Computed values

Lu<sub>4</sub>Ti<sub>3</sub>O<sub>12</sub> (R-3, rhombohedral) by SevenNet-0+D3(BJ) (machine-learned potential) (remark: without LO-TO splitting) => highest zone-center phonon 750 cm-1